Simulation summary

formula, space group, case, method, remark, result
orthorhombic Nb4AlC2, #63, -, r²SCAN+rVV10, -, ρ_calc 7.18 g/cm3; decomposition energy ΔEd (compound minus competing phases) 47 meV atom⁻¹; energy of cohesion 7.17 eV atom⁻¹; total density of states (TDOS) at EF 0.41 per eV per atom
tetragonal AgCd2AlS4, #121, -, r²SCANh, -, calculated energy gap 2.46 eV
Ta8W, I4/mmm, (110) surface, r²SCAN+rVV10, -, E_surf 2.92 J/m2
orthorhombic Co5Ga6 (011) surface, #71, -, DFT-r2SCAN, -, E_surf 1.69 J/m2
orthorhombic ScRh2Sn2 (101) surface, #59, -, DFT-r2SCAN, -, work function 4.45 eV
tetragonal HfCu4Al8, #139, -, DFT-r2SCAN, -, shear modulus of elasticity 68 GPa; Young's modulus 172 GPa
hexagonal Sr3Cu8Sn4, #186, -, DFT-PBEsol, -, net magnetic moment μ 0.00 Bohr magnetons per atom
rhombohedral SrCu2Ga (10-14) surface, #166, -, DFT-r2SCAN, -, E_surf 0.92 J/m2
cubic TiV3N4, #221, ISPIN = 1, DFT-r2SCAN, -, atomic volume 8.8 A^3/atom
orthorhombic BaCd2O3, #59, -, derived from a search for surface states (r²SCAN), -, surface-to-bulk band gap ratio (semilocal DFT) 100 %
monoclinic NiAsS3, #12, -, r²SCAN+rVV10, -, ρ_calc 3.95 g/cm3; decomposition energy ΔEd (compound minus competing phases) 126 meV atom⁻¹; energy of cohesion 3.65 eV atom⁻¹
tetragonal Sr2Pt7ZnP3, #119, -, DFT-r2SCAN, -, calculated energy gap 0.00 eV
orthorhombic La4O4Se3 (100) surface, #38, -, "band alignment (HSE06, as a correction to r²SCAN+rVV10)", a learned potential puts a cut that couldn't be used 0.14 J/m² lower, "minimum band offset relative to CdTe (HSE06) -0.94 eV; hole barrier height Φh from CdTe (HSE06, most stable facet) -0.94 eV; HSE06 CBO vs. CdTe at the lowest-energy facet 1.35 eV"
triclinic RbSbSe2, #2, -, r²SCAN+rVV10, -, atomic volume 32.5 A^3/atom
TiNi2Cu, Pmmn, (001) surface, "BEEF-vdW, on RPBE's structures", -, BEEF-vdW-computed energy of adsorption for OH -0.76 eV; BEEF-vdW chlorine adsorption energy E_ads -1.44 eV; difference in adsorption energies (Cl minus OH) at the BEEF-vdW level -0.68 eV
monoclinic Lu2ZrO5, #15, -, DD-r²SCANH with spin-orbit coupling, -, "bandgap difference (lowest direct − fundamental, DD-r2SCANH) 0.08 eV"
orthorhombic ordered Mg0.2Zn0.8O, #36, -, DFT-r2SCAN, -, atomic volume 11.8 A^3/atom
orthorhombic ordered Ba0.5Sr0.5ZrO3, #65, -, DFT-HSE06, -, calculated energy gap 4.69 eV
cubic Mg2Ge3O8, #212, -, evGW0 from r²SCAN, -, minimum direct band gap (evGW0) 6.73 eV
Zn2Al2S5, P21, -, DFT-r2SCAN, -, atomic volume 20.8 A^3/atom
monoclinic La12Y11InO24(O2)12, #8, -, DFT-r2SCAN, -, K0 141 GPa
trigonal Bi4GeSe7, #164, As_{i} defect, "the study of a defect (r²SCAN+rVV10, against HSE06's band edges)", -, defect formation enthalpy at mid-gap EF under the growth conditions most favourable to the defect 1.04 eV; midgap interstitial formation energy E_form relative to the elemental phase 0.92 eV
MnCoAl2, P4/mmm, (102) surface, DFT-r2SCAN, -, Ead of F using r²SCAN -1.604 eV
monoclinic neodymium orthoantimonate (NdSbO4), #14, (012)-oriented surface, DFT-r2SCAN, -, E_surf 1.16 J/m2